the (111) L12 LuGa₃ surface (12.2 Å film) was studied in PBE, where its work function Φ equals 4.07 eV.